Simulation summary

DFT (r2SCAN) run on Magnéli phase Ti6O11 finished: B0 = 202 GPa
r2SCAN+rVV10 run on Al2Au6Cu(1 3 1) surface (Fmmm) (remark: perhaps lowered by a distortion) finished: surface formation energy = 1.30 J/m2
r2SCAN+U run on Ni2TiO4 (nickel orthotitanate) (Fd-3m), neutral Ni monovacancy (V_Ni) finished: change in total cell magnetization due to one vacancy = -4 μB
DFT (r2SCAN) run on CsB3O5 (caesium triborate) (P2_12_12_1) finished: calculated band gap = 5.87 eV [experiment: optical gap 7.42 eV (absorption edge)]